DFT results

* RuTa₂O₆ [P4₂/mnm, #136]: r2SCAN electronic contribution to the dielectric constant 8.04, min. optical phonon freq. 27 cm^-1, highest phonon frequency at Γ with the non-analytical term correction 852 cm^-1, maximum refractive index n over all polarization directions 3.07, maximum principal value of the tantalum Born effective charge tensor 9.91 e
* K₂NaSbSe₂S₂ [Fmm2, #42]: r2SCAN electronic contribution to the dielectric constant 4.34
* Mg₄As₂Te [Fd3̄m, #227]: HSEsol electronic contribution to the dielectric constant 6.63, min. optical phonon freq. (Γ point) 50 cm^-1, highest phonon frequency at Γ with the non-analytical term correction 342 cm^-1
* Li5Nb5WO18 [P1]: r2SCANh electronic contribution to the dielectric constant 3.94, min. optical phonon freq. (Γ point) 77 cm^-1, highest phonon frequency at Γ with the non-analytical term correction 882 cm^-1
* BaSO3 [R3m]: r2SCAN electronic contribution to the dielectric constant 3.04, min. optical phonon freq. (Γ point) 91 cm^-1, highest phonon frequency at Γ with the non-analytical term correction 995 cm^-1, average polar-mode frequency ⟨ω⟩ 126 cm^-1
* B₂P₂O₇F₂ [P3, #143]: r2SCAN electronic contribution to the dielectric constant 2.34, min. optical phonon freq. (Γ point) 125 cm^-1, highest phonon frequency at Γ with the non-analytical term correction 1358 cm^-1
* ZnAlON [Pca2₁, #29]: r2SCANh electronic contribution to the dielectric constant 3.93, min. optical phonon freq. (Γ point) 129 cm^-1, highest phonon frequency at Γ with the non-analytical term correction 861 cm^-1
* SrAcGaTiO₆ [P4/nmm, #129]: PBE0 electronic contribution to the dielectric constant 4.44, min. optical phonon freq. (Γ point) -67 cm^-1, highest phonon frequency at Γ with the non-analytical term correction 814 cm^-1